When Ge5SSe2Te2 [#44] is calculated with revPBE (remark: doubtful), the harmonic average of the effective mass of holes over crystal directions is 0.133 mₑ. When AsCaLi2MgO8P [#143] is calculated with DFT-PBEsol (remark: doubtful), the harmonic average of the effective mass of holes over crystal directions is 6.748 mₑ. We ran mBJ on KLaHf2O6 [Amm2] (at 8 GPa) (remark: doubtful) and found that its harmonic average of the effective mass of holes over crystal directions is 1.918 mₑ. When KRbS3 [#36] is calculated with DFT-PBEsol, the harmonic average of the effective mass of holes over crystal directions is 2.518 mₑ. When CLi [#71] is calculated with GLLB-SC, the harmonic average of the effective mass of holes over crystal directions is 2.573 mₑ. We ran LDA+U on sulvanite-type copper tantalum selenide [#215] (+2.4% strain along [111], no Poisson relaxation) and found that its harmonic average of the effective mass of holes over crystal directions is 0.580 mₑ, its total energy per atom referenced to zero strain is 2.430 meV per atom and its uniaxial stress (tension positive) is 1.528 GPa. We ran DFT-PBEsol on TiSiO4 [P2] (-1.5% biaxial strain in the (100) plane) (remark: doubtful) and found that its harmonic average of the effective mass of holes over crystal directions is 2.401 mₑ. We ran DFT-PBE on AlLa3O6 [#156] (remark: doubtful) and found that its harmonic average of the effective mass of holes over crystal directions is 5.284 mₑ. When periclase (magnesium monoxide) is calculated with DFT (LDA), the harmonic average of the effective mass of holes over crystal directions is 0.858 mₑ. We ran DFT (r2SCAN) on tetragonal BiOI [P4/nmm] and found that its harmonic average of the effective mass of holes over crystal directions is 0.630 mₑ. We ran DFT-PBEsol on HfTiSiGeO8 [I-4m2] and found that its harmonic average of the effective mass of holes over crystal directions is 2.445 mₑ. When Ga2AlN3 [I-4m2] is calculated with DFT (r2SCAN), the harmonic average of the effective mass of holes over crystal directions is 0.516 mₑ, the Voigt–Reuss–Hill shear modulus is 118.3 GPa, the aggregate Young's modulus Y (VRH) is 296.8 GPa, the elastic stiffness constant C11 is 397.3 GPa and the elastic stiffness constant C12 is 52.69 GPa. We ran DFT (r2SCAN) on AgORb [#139] (remark: doubtful) and found that its harmonic average of the effective mass of holes over crystal directions is 4.132 mₑ. We ran DFT-PBE on hafnium germanate (HfGeO4) [#30] (remark: doubtful) and found that its harmonic average of the effective mass of holes over crystal directions is 1.664 mₑ. When 2H-CuGaO2 [P63/mmc] (+1% biaxial strain in the (0001) plane) is calculated with r2SCAN+D3(BJ) (remark: doubtful), the harmonic average of the effective mass of holes over crystal directions is 3.478 mₑ. We ran DFT (LDA) on 2H-WTe2 [P63/mmc] (remark: doubtful) and found that its harmonic average of the effective mass of holes over crystal directions is 0.481 mₑ. When AlGa3N4 [#6] (-1.2% [010] uniaxial strain) is calculated with DFT-PBEsol, the harmonic average of the effective mass of holes over crystal directions is 0.525 mₑ, the total energy per atom referenced to zero strain is 1.554 meV per atom and the uniaxial stress (tension positive) is -3.642 GPa. We ran DFT-PBE on Mg4SSeTe2 [#6] (1.5 GPa) and found that its harmonic average of the effective mass of holes over crystal directions is 0.624 mₑ. We ran mBJ on Ca4SnPbO8 [P2/m] (remark: doubtful) and found that its harmonic average of the effective mass of holes over crystal directions is 3.008 mₑ. We ran DFT-PBE on HfO9Pb3Ti2 [#123] (remark: doubtful) and found that its harmonic average of the effective mass of holes over crystal directions is 0.440 mₑ. When TiSO5 [Pnma] (-1.6% biaxial strain in the (001) plane) is calculated with DFT (r2SCAN) (remark: doubtful), the harmonic average of the effective mass of holes over crystal directions is 1.425 mₑ. When Ge2SbScTe5 [#156] is calculated with rev-vdW-DF2, the harmonic average of the effective mass of holes over crystal directions is 0.127 mₑ. When AgHf2O6Sb [#146] is calculated with DFT-PBE (remark: doubtful), the harmonic average of the effective mass of holes over crystal directions is 2.140 mₑ. We ran DFT (LDA) on willemite-II trisilicon tetranitride (shear strain of +2.25% between the [001] and [110] directions) (remark: doubtful) and found that its harmonic average of the effective mass of holes over crystal directions is 1.221 mₑ.